Simulation summary

[HSE06] neptunium dihydride (#225), (001) in-plane biaxial strain of +0.8% (remark: not the ground state): computed bandgap = 0.00 eV
[r2SCAN] LaFeSn2 (#63): computed bandgap = 0.00 eV
[B3LYP] SrGe2I6 (#12): computed bandgap = 3.37 eV
[r2SCAN+D3(BJ)] HfPtSSe3 (#8): computed bandgap = 0.71 eV
[GW (G0W0@PBE)] tetrabasic lead sulfate (Pb5SO8), (001) in-plane biaxial strain of -1%: computed bandgap = 3.09 eV
[HSE12] Rh2CoNiAl4 (P4mm): computed bandgap = 0.00 eV
[M06-SX] In3GaTeSe2S (P2/m), +2.25% shear strain between [100] and [010]: computed bandgap = 1.33 eV
[PBEsol] Ag5Al6 (#71), under an applied pressure of 4.5 GPa: computed bandgap = 0.00 eV
[BEEF-vdW] CaHfPb2O6 (#216): computed bandgap = 2.87 eV
[PBEsol] Cu2HgGeSe2Te2 (#38), +2.4% uniaxial strain parallel to [100]: computed bandgap = 0.00 eV
[r2SCAN+D3(BJ)] C20H16Br2 (#2), +1.5% biaxial strain in (001), no Poisson relaxation: computed bandgap = 3.29 eV
[HSE06] In2AlP3 (I4/mmm), on the lattice of In2AlAs3: computed bandgap = 0.00 eV
[GLLB-SC] RbZnCdBO3Cl2 (#146), under an applied pressure of 0.5 GPa: computed bandgap = 5.92 eV
[r2SCAN+rVV10] thorium monosulfide (#225): computed bandgap = 0.00 eV [measured: band gap 0 eV (a metal, no gap)]
[r2SCAN] Y5LiIn4 (#123), under an applied pressure of 3 GPa: computed bandgap = 0.00 eV
[TASK] ordered LiIn0.5Ga0.5SeTe (#1): computed bandgap = 1.26 eV
[HSEsol] ErNiSb (#216), with the lattice vectors of ErNiBi (remark: doubtful): computed bandgap = 0.24 eV
[PBEsol] Y2CoIr2Ni (C2/m): computed bandgap = 0.00 eV
[M08-HX] K2HgSnS4 (#5): computed bandgap = 5.00 eV
[rMS-RPBEl] V2FeCo (#123), with the lattice vectors of Ti2FeCo: computed bandgap = 0.00 eV
[MN15-L] MgNbCu2 (#225): computed bandgap = 0.00 eV
[PBEsol] Ta4Nb7 (#2), -1.5% biaxial strain in (001), no Poisson relaxation: computed bandgap = 0.00 eV
[PBEsol] RbLi2LaCl6 (#148): computed bandgap = 4.94 eV
[r2SCAN] YGa5AlN7 (R3m): computed bandgap = 1.08 eV